Computed values

Formula  Theory  Result
hexagonal Si3N4(0001) with an AlP(111)A overlayer  r2SCAN+rVV10 with HSE06 band edges  Ev(AlP) - Ev(Si3N4) 0.135 eV; Ec(AlP) - Ec(Si3N4) -3.39 eV
Fm-3m CaF2(111) on P-3m1 La2O3(0001), fit 3  r2SCAN+rVV10 with HSE06 band edges  Ev(CaF2) - Ev(La2O3) -3.44 eV; Ec(CaF2) - Ec(La2O3) 0.780 eV
GeAsSe(001) with a BaNiF6(10-10) overlayer  r2SCAN+rVV10 with HSE06 band edges  Ev(BaNiF6) - Ev(GeAsSe) -3.22 eV; Ec(BaNiF6) - Ec(GeAsSe) -1.51 eV
GeAsSe(001) with a HgI2(001) overlayer  r2SCAN+rVV10 with HSE06 band edges  Ev(HgI2) - Ev(GeAsSe) -0.143 eV; Ec(HgI2) - Ec(GeAsSe) -0.651 eV
Cmc21 Sr2Nb2O7(010) on C2/c ZrMo2O8(001)  r2SCAN+rVV10 with HSE06 band edges  Ev(Sr2Nb2O7) - Ev(ZrMo2O8) 0.572 eV; Ec(Sr2Nb2O7) - Ec(ZrMo2O8) 0.294 eV
Cu2CdGeTe4(001) with a NaCl(100) overlayer  r2SCAN+rVV10 with HSE06 band edges  Ev(NaCl) - Ev(Cu2CdGeTe4) -3.08 eV; Ec(NaCl) - Ec(Cu2CdGeTe4) 3.08 eV
AlP(110) with an InF3(01-12) overlayer  r2SCAN+rVV10 with HSE06 band edges  Ev(InF3) - Ev(AlP) -4.75 eV; Ec(InF3) - Ec(AlP) -0.578 eV
BiNbO4(100) with a CaCO3(10-11) overlayer  r2SCAN+rVV10 with HSE06 band edges  Ev(CaCO3) - Ev(BiNbO4) -0.103 eV; Ec(CaCO3) - Ec(BiNbO4) 2.89 eV